Sr2CoO4 [I4/mmm] (double counting: following, bands: pbesol, kelvin: 600) was studied in PBEsol+DMFT at 600 K, paramagnetic, where its E_g (DMFT, paramagnetic) equals 0.0 eV, its largest long-lived local moment along one axis in paramagnetic DMFT equals 1.47 μ_B and its maximum root-mean-square z component of the instantaneous local moment in DMFT equals 1.911 μ_B.
Within r2SCAN+DMFT at 600 K with a fixed double counting, paramagnetic, FeCo3B4 [Pm] is found to have an E_g (DMFT, paramagnetic) of 0.0 eV, a DMFT instantaneous local magnetic moment of 1.772 μ_B and a long-time μ_loc (DMFT) of 0.57 μ_B.
Within PBEsol+DMFT at 600 K with a fixed double counting, paramagnetic, Fe5Ni7 [C2/m] is found to have an E_g (DMFT, paramagnetic) of 0.0 eV, a maximum root-mean-square z component of the instantaneous local moment in DMFT of 2.60 μ_B and a largest long-lived local moment along one axis in paramagnetic DMFT of 2.27 μ_B.
cubic Laves phase Co2Hf was studied in PBEsol+DMFT at 600 K with a fixed double counting, paramagnetic, where its E_g (DMFT, paramagnetic) equals 0.0 eV, its DMFT mass enhancement equals 1.43, its γ_DMFT per f.u. equals 16.2 mJ/(mol K²), its maximum root-mean-square z component of the instantaneous local moment in DMFT equals 1.49 μ_B and its largest long-lived local moment along one axis in paramagnetic DMFT equals 0.29 μ_B.
RuMo [Cmmm] was studied in PBEsol+DMFT at 600 K with a fixed double counting, paramagnetic, where its E_g (DMFT, paramagnetic) equals 0.0 eV, its DMFT mass enhancement equals 1.12, its γ_DMFT per f.u. equals 2.7 mJ/(mol K²), its DMFT instantaneous local magnetic moment equals 1.764 μ_B and its long-time μ_loc (DMFT) equals 0.08 μ_B. In the lab, Mo0.5Ru0.5 (alloy) shows a band gap of 0 eV (a metal, no gap).
Pt7Co5 [Cm] was studied in PBEsol+DMFT at 600 K with a fixed double counting, paramagnetic, where its E_g (DMFT, paramagnetic) equals 0.0 eV, its DMFT mass enhancement equals 2.92, its γ_DMFT per f.u. equals 241.6 mJ/(mol K²), its maximum root-mean-square z component of the instantaneous local moment in DMFT equals 1.86 μ_B and its largest long-lived local moment along one axis in paramagnetic DMFT equals 1.44 μ_B.
Within PBEsol+DMFT at 600 K with a fixed double counting, paramagnetic, CuCr2S4 [Fd-3m] is found to have an E_g (DMFT, paramagnetic) of 0.0 eV, a maximum root-mean-square z component of the instantaneous local moment in DMFT of 3.23 μ_B and a long-time μ_loc (DMFT) of 2.96 μ_B. As measured, CuCr2S4 (Fd-3m) has a band gap of 0 eV (spinel, metallic, no gap).
Within r2SCAN+DMFT at 600 K with a fixed double counting, paramagnetic, YMoFe11 [Imm2] is found to have an E_g (DMFT, paramagnetic) of 0.0 eV, a maximum root-mean-square z component of the instantaneous local moment in DMFT of 2.35 μ_B and a largest long-lived local moment along one axis in paramagnetic DMFT of 1.66 μ_B.
CoHf2As [P2_1/m] was studied in PBEsol+DMFT at 600 K with a fixed double counting, paramagnetic, where its E_g (DMFT, paramagnetic) equals 0.0 eV, its DMFT mass enhancement equals 1.12, its γ_DMFT per f.u. equals 6.6 mJ/(mol K²), its maximum root-mean-square z component of the instantaneous local moment in DMFT equals 1.44 μ_B and its largest long-lived local moment along one axis in paramagnetic DMFT equals 0.11 μ_B.
Within PBEsol+DMFT at 600 K with a fixed double counting, paramagnetic, Al2Ni3Fe [P-3m1] (double counting: fixed, bands: pbesol, kelvin: 600) is found to have an E_g (DMFT, paramagnetic) of 0.0 eV, a largest long-lived local moment along one axis in paramagnetic DMFT of 2.41 μ_B and a maximum root-mean-square z component of the instantaneous local moment in DMFT of 2.64 μ_B.
Within r2SCAN+DMFT at 600 K with a fixed double counting, paramagnetic, GaV3N [Cmcm] is found to have an E_g (DMFT, paramagnetic) of 0.0 eV, a DMFT mass enhancement of 1.30, a γ_DMFT per f.u. of 11.4 mJ/(mol K²), a maximum root-mean-square z component of the instantaneous local moment in DMFT of 1.83 μ_B and a largest long-lived local moment along one axis in paramagnetic DMFT of 0.21 μ_B.
CrBa3N3 [P6_3/m] (u: 7.0, double counting: following, bands: pbesol, kelvin: 600) was studied in PBEsol+DMFT at 600 K with U = 7 eV, paramagnetic, where its E_g (DMFT, paramagnetic) equals 0.0 eV, its DMFT mass enhancement equals 1.04, its γ_DMFT per f.u. equals 4.1 mJ/(mol K²), its largest long-lived local moment along one axis in paramagnetic DMFT equals 0.03 μ_B and its maximum root-mean-square z component of the instantaneous local moment in DMFT equals 1.662 μ_B.
Co3MnNb2 [P6_3/mmc] (j: 0.7, double counting: fixed, bands: pbesol, kelvin: 600) was studied in PBEsol+DMFT at 600 K with J = 0.7 eV and a fixed double counting, paramagnetic, where its E_g (DMFT, paramagnetic) equals 0.0 eV, its DMFT mass enhancement equals 1.70, its γ_DMFT per f.u. equals 52.8 mJ/(mol K²), its largest long-lived local moment along one axis in paramagnetic DMFT equals 1.20 μ_B and its maximum root-mean-square z component of the instantaneous local moment in DMFT equals 2.34 μ_B.
Within r2SCAN+DMFT at 600 K with a fixed double counting, paramagnetic, NiCoSi4 [P4/mmm] is found to have an E_g (DMFT, paramagnetic) of 0.0 eV, a DMFT mass enhancement of 1.10, a maximum root-mean-square z component of the instantaneous local moment in DMFT of 1.24 μ_B and a largest long-lived local moment along one axis in paramagnetic DMFT of 0.00 μ_B.
IrRuCa2O6 [P2_1/c] (double counting: following, bands: pbesol, kelvin: 600) was studied in PBEsol+DMFT at 600 K, paramagnetic, where its E_g (DMFT, paramagnetic) equals 0.4 eV, its long-time μ_loc (DMFT) equals 2.35 μ_B and its DMFT instantaneous local magnetic moment equals 2.66 μ_B.
Within r2SCAN+DMFT at 600 K, paramagnetic, Ti3ScN4 [C2/m] (double counting: following, bands: r2scan, kelvin: 600) is found to have an E_g (DMFT, paramagnetic) of 0.0 eV, a DMFT mass enhancement of 1.18, a γ_DMFT per f.u. of 8.5 mJ/(mol K²), a long-time μ_loc (DMFT) of 0.10 μ_B and a DMFT instantaneous local magnetic moment of 1.41 μ_B.
SnTi5 [Cmmm] was studied in PBEsol+DMFT at 600 K with a fixed double counting, paramagnetic, where its E_g (DMFT, paramagnetic) equals 0.0 eV, its DMFT mass enhancement equals 1.30, its γ_DMFT per f.u. equals 18.8 mJ/(mol K²), its maximum root-mean-square z component of the instantaneous local moment in DMFT equals 1.73 μ_B and its largest long-lived local moment along one axis in paramagnetic DMFT equals 0.50 μ_B.
FeCo4Al5 [P4/mmm] was studied in PBEsol+DMFT at 600 K with a fixed double counting, paramagnetic, where its E_g (DMFT, paramagnetic) equals 0.0 eV, its DMFT mass enhancement equals 1.74, its γ_DMFT per f.u. equals 17.2 mJ/(mol K²), its maximum root-mean-square z component of the instantaneous local moment in DMFT equals 1.79 μ_B and its long-time μ_loc (DMFT) equals 0.78 μ_B.
Rh2NiS4 [C2/m] (j: 0.0, double counting: fixed, bands: pbesol, kelvin: 600) was studied in PBEsol+DMFT at 600 K with J = 0 eV and a fixed double counting, paramagnetic, where its E_g (DMFT, paramagnetic) equals 0.0 eV, its DMFT mass enhancement equals 1.54, its γ_DMFT per f.u. equals 16.3 mJ/(mol K²), its largest long-lived local moment along one axis in paramagnetic DMFT equals 0.33 μ_B and its maximum root-mean-square z component of the instantaneous local moment in DMFT equals 1.14 μ_B.
Ti5Ga3O [P63/mcm] was studied in r2SCAN+DMFT at 600 K with a fixed double counting, paramagnetic, where its E_g (DMFT, paramagnetic) equals 0.0 eV, its DMFT mass enhancement equals 1.24, its DMFT instantaneous local magnetic moment equals 1.598 μ_B and its long-time μ_loc (DMFT) equals 0.17 μ_B.
Heusler Co2TiAl [Fm-3m] was studied in PBEsol+DMFT at 600 K with a fixed double counting, paramagnetic, where its E_g (DMFT, paramagnetic) equals 0.0 eV, its DMFT mass enhancement equals 1.70, its γ_DMFT per f.u. equals 19.5 mJ/(mol K²), its maximum root-mean-square z component of the instantaneous local moment in DMFT equals 1.58 μ_B and its largest long-lived local moment along one axis in paramagnetic DMFT equals 0.40 μ_B.
Within r2SCAN+DMFT at 600 K with a fixed double counting, paramagnetic, CoV [Pm-3m] is found to have an E_g (DMFT, paramagnetic) of 0.0 eV and a long-time μ_loc (DMFT) of 0.67 μ_B.
Cr2V2C3 [Cmcm] (double counting: fixed, bands: pbesol, kelvin: 600) was studied in PBEsol+DMFT at 600 K with a fixed double counting, paramagnetic, where its E_g (DMFT, paramagnetic) equals 0.0 eV, its DMFT mass enhancement equals 1.40, its γ_DMFT per f.u. equals 21.7 mJ/(mol K²), its long-time μ_loc (DMFT) equals 0.59 μ_B and its DMFT instantaneous local magnetic moment equals 2.046 μ_B.
ZnMnSb [P2_1/m] was studied in PBEsol+DMFT at 600 K with a fixed double counting, paramagnetic, where its E_g (DMFT, paramagnetic) equals 0.0 eV, its maximum root-mean-square z component of the instantaneous local moment in DMFT equals 3.40 μ_B and its largest long-lived local moment along one axis in paramagnetic DMFT equals 3.18 μ_B.
AlTa3C2 [P6_3/mmc] was studied in PBEsol+DMFT at 600 K with a fixed double counting, paramagnetic, where its E_g (DMFT, paramagnetic) equals 0.0 eV, its DMFT mass enhancement equals 1.06, its γ_DMFT per f.u. equals 1.1 mJ/(mol K²), its DMFT instantaneous local magnetic moment equals 1.667 μ_B and its long-time μ_loc (DMFT) equals 0.07 μ_B.
VTe2 [C2/m] was studied in r2SCAN+DMFT at 600 K with a fixed double counting, paramagnetic, where its E_g (DMFT, paramagnetic) equals 0.0 eV, its maximum root-mean-square z component of the instantaneous local moment in DMFT equals 2.06 μ_B and its largest long-lived local moment along one axis in paramagnetic DMFT equals 1.01 μ_B.
Co6La12Te [Im-3] was studied in PBEsol+DMFT at 600 K with a fixed double counting, paramagnetic, where its E_g (DMFT, paramagnetic) equals 0.0 eV, its DMFT mass enhancement equals 1.16, its γ_DMFT per f.u. equals 77.6 mJ/(mol K²), its maximum root-mean-square z component of the instantaneous local moment in DMFT equals 1.44 μ_B and its largest long-lived local moment along one axis in paramagnetic DMFT equals 0.19 μ_B.
Within PBEsol+DMFT at 600 K with a fixed double counting, paramagnetic, Ga9Co3Sm2 [Cmcm] (remark: 4f levels left out; 4f moments left out) is found to have an E_g (DMFT, paramagnetic) of 0.0 eV, a DMFT mass enhancement of 1.24, a γ_DMFT per f.u. of 19.5 mJ/(mol K²), a maximum root-mean-square z component of the instantaneous local moment in DMFT of 1.40 μ_B and a largest long-lived local moment along one axis in paramagnetic DMFT of 0.14 μ_B.
CoFe7 [Im-3m] was studied in PBEsol+DMFT at 600 K with a fixed double counting, paramagnetic, where its E_g (DMFT, paramagnetic) equals 0.0 eV, its maximum root-mean-square z component of the instantaneous local moment in DMFT equals 2.48 μ_B and its largest long-lived local moment along one axis in paramagnetic DMFT equals 2.04 μ_B.
MnTi4Sb2 [I4/mcm] was studied in r2SCAN+DMFT at 600 K with a fixed double counting, paramagnetic, where its E_g (DMFT, paramagnetic) equals 0.0 eV, its DMFT mass enhancement equals 1.29, its γ_DMFT per f.u. equals 24.2 mJ/(mol K²), its maximum root-mean-square z component of the instantaneous local moment in DMFT equals 2.03 μ_B and its largest long-lived local moment along one axis in paramagnetic DMFT equals 0.34 μ_B.
Within r2SCAN+DMFT at 600 K with a fixed double counting, paramagnetic, Al2Fe3B2 [Cmmm] is found to have an E_g (DMFT, paramagnetic) of 0.0 eV, a DMFT instantaneous local magnetic moment of 1.75 μ_B and a long-time μ_loc (DMFT) of 0.58 μ_B.
Within PBEsol+DMFT at 600 K with a fixed double counting, paramagnetic, Ga3FeMn2 [Cmce] is found to have an E_g (DMFT, paramagnetic) of 0.0 eV, a maximum root-mean-square z component of the instantaneous local moment in DMFT of 3.20 μ_B and a long-time μ_loc (DMFT) of 2.90 μ_B.